Computed values

(101) face of alpha-cristobalite SiO₂ carrying 4.9 hydroxyls per square nanometre as single silanols, surface O atom (bonded to H and Si, and to Ga of the adsorbate; donating an H bond to O; level with the adsorbate-free surface's top heavy atom) beside the adsorbed product of the step O-GaMe2* + O3 → O-GaMe(CH2-OOOH)* (earlier: GaMe3 binds at O-H and loses Me as CH4), areal coverage of 0.61 per square nanometer by HSE06 ΔSCF on r2SCAN+rVV10 geometries (remark: its lab check passed, but had no case like this; the product may have lower forms) -> O 1s core ionization energy (relative to the vacuum level of the surface with no adsorbate, calibrated using one experimental peak) 539.28 eV, binding energy offset of the oxygen 1s photoemission peak from the substrate's own peak 1.33 eV